HSE06 run on Np4SO3 (space group Pm-3m, #221) (remark: doubtful: it includes the strain energy of another functional's geometry) finished: ΔH_mix relative to NpS (Fm-3m) and NpO (Fm-3m) = 128.8 meV per atom